Computed values

dissociation step *RhH(PF3)4 → *RhH(PF3)3 + *PF3 on the (111) facet of Rh by harmonic transition-state theory on r²SCAN+rVV10//rev-vdW-DF2 (remark: the same calculation in rev-vdW-DF2 missed its lab check on barriers; an adsorbed state has a lower form, perhaps behind a barrier; no saddle was found on the path; the slab's lower magnetic state isn't used) → log10 of the forward rate constant in s⁻¹ at 200 °C 13.0, log10 of the forward rate constant in s⁻¹ at 300 °C 13.1, log10 of the forward rate constant in s⁻¹ at 400 °C 13.1
amorphous gallium zinc oxide with an atomic Ga:Zn ratio of 5:1, O atom (neighbours Ga at 1.86 Å (which has 4 O), Ga at 1.90 Å (4 O), Ga at 2.08 Å (5 O); 1.71 Å from the defect) at an O vacancy (charge +1; the missing O was bonded to 2 Ga and 1 Zn; nearest metals Ga at 1.7 Å, Ga at 2.5 Å, Zn at 2.8 Å, Ga at 3.4 Å and Ga at 3.6 Å) by r2SCAN (remark: not checked against measurements; a learned potential made the glass; it may ionize in a larger cell; this form is never the stable one in HSE06) → ¹⁷O isotropic hyperfine coupling constant -134 MHz, principal ¹⁷O hyperfine coupling constant of smallest magnitude -126 MHz, principal ¹⁷O hyperfine coupling constant of intermediate magnitude -126 MHz, ¹⁷O HFC tensor principal value of greatest magnitude -151 MHz
BH3(ads) → BH2(ads) + H(ads) on Mo(110) at a Cl precoverage of 5.3 nm⁻², surface cell area 1.12 nm² by harmonic transition-state theory on RPBE//rev-vdW-DF2 (remark: the layer rearranges into a higher form than its reference, and a lower one may exist) → log10 of the reverse rate constant in s⁻¹ at 300 °C, per site at unit coverages 9.0
gas-phase reaction Hf(SiH3)Cl3⁻ → Hf(SiH3)Cl2⁻ + Cl by ωB97M-V//ωB97X-D3(BJ) (remark: not checked against measurements; a ground state's spin is unsure) → dissociation energy at 0 K 5.48 eV
tetragonal Al3Zr5 (I4/mcm) by optB88-vdW//rev-vdW-DF2 → ΔHf(298 K), harmonic approximation -0.376 eV per atom
gaseous GaMe2(SH), name: dimethyl(sulfanyl)gallium by ωB97X-D3(BJ) → zero-point energy 2.221 eV
amorphous indium zinc oxide with an atomic In:Zn ratio of 2:1, O atom (bonded to 1 In and 3 Zn; 3.85 Å from the defect) at interstitial H (charge +1; as a hydroxyl; nearest metals Zn at 2.3 Å, In at 2.6 Å, In at 2.6 Å, Zn at 2.6 Å and In at 2.9 Å) by HSE06 on r²SCAN geometries (remark: such values missed their lab check; a learned potential made the glass) → NQCC C_Q for ¹⁷O -2.93 MHz
the gas-phase dissociative ionization e⁻ + BBrI → BBr⁺ + I + 2 e⁻ by B2GP-PLYP-D3(BJ)//ωB97X-D3(BJ) (remark: not checked against measurements) → thermodynamic threshold (T = 0 K) 11.55 eV
a-Si3N4 surface bearing 4.3 NH2 groups and 4.3 NH groups per nm², (cyclopentadienyl)tris(dimethylamido)hafnium adsorbed on a full inhibitor layer of butyltrihydroxysilane (bound by Si(nBu)(OH)3 + NH2* → SiC4H11O3* + NH3; 3.4 per nm²), less one molecule per cell,, 1.16 nm² supercell by r²SCAN+rVV10 (remark: not checked against measurements; one patch of a glass that a learned potential made; the reference layer relaxed to a lower form; the slab has a lower form) → energy of molecular adsorption, with negative values meaning bound -1.13 eV
an As dangling bond (backed by one As, one Ga and one In) near the interface of Al2O3 on As-terminated In0.5Ga0.5As(001), 1.4 Å into the In0.5Ga0.5As from interface 2, the lower As-terminated (001) face of In0.5Ga0.5As against Al2O3, total charge 0, reaction: As-H → bare As + H on a nearby anion by HSE06 (remark: one path at one site in one model; not checked against measurements) → ETS − EIS 0.63 eV, reverse barrier 0.17 eV, reaction energy ΔEr (EFS − EIS) 0.47 eV
monoclinic HfO2 (P21/c), interstitial Ru, net spin 0 μB at charge 0 and 1 μB at charge -1, in a metastable form at charge 0 by HISS (remark: a lower electronic state was found; one charge is never the lowest (negative U); the host also self-traps holes; such values missed their lab check) → vertical photoluminescence energy for hole capture at charge -1 3.56 eV
Ga-substituted wurtzite Al0.67Sc0.33N (8.33% cation-site substitution), film orientation (0001), +1% biaxial strain, Al28Sc16Ga4N48 simulation cell, one quasi-random structure by r2SCAN (remark: the same calculation in r2SCAN+rVV10 missed its lab check) → ε∞ perpendicular to c 5.07, electronic dielectric constant along [0001] 5.32